Simulation summary

Crystal	Space group	Functional	Result
tetragonal BaCu3In	No. 107	r²SCAN	density 6.869 g/cm³; mean distance to the nearest neighbour 2.699 Å; lattice constant a 4.703 Å; lattice constant c 9.679 Å; mean distance from the Cu site to its first shell of neighbours 2.570 Å
monoclinic ordered Zn2Ta0.5Nb0.5N3	No. 5	HSE06	mean electron mass 0.69 electron masses